An In atom (bonded to 6 O at 2.05 to 2.28 Å) in InGaZnO4 quenched into the amorphous state at 270 K ps⁻¹ (quenched sample no. 8, free of defects) was studied in LAK on r²SCAN geometries (remark: such values missed their lab check, which had only other elements; a learned potential made the glass), where its C_Q(¹¹⁵In) equals -203 MHz.